When a substrate-free Hf0.5Zr0.5O2 film 6 cation layers thick, cut parallel to the (001) plane of the monoclinic P21/c crystal (Hf and Zr in alternate planes, 2×1 cell, bare, doped with 2 N for O and 1 O vacancy per 53 Å² cell, dopants in the second cation layer at the face with the lower vacuum level before doping) is calculated with LDA on r2SCAN+rVV10 geometries (remark: the same calculation in r2SCAN+rVV10 missed its lab check; the doped film is only metastable with the dopants in the middle), the dopant E_seg vs. mid-film position (favorable if negative) is -0.021 eV per N. We ran one-shot HSE06 on r2SCAN+rVV10 orbitals and geometries on a free-standing wurtzite (P6_3mc) ZnO(10-10) slab with 6 cation layers (2×1 cell, bare, 2 N on O sites and 1 O vacancy per 34 Å² cell, dopants in the second cation layer) (remark: the same calculation in r2SCAN+rVV10 missed its lab check; unsure, as the film's gap is nearly or fully closed in r2SCAN+rVV10 with the dopants in the middle) and found that its dopant E_seg vs. mid-film position (favorable if negative) is -0.251 eV per N.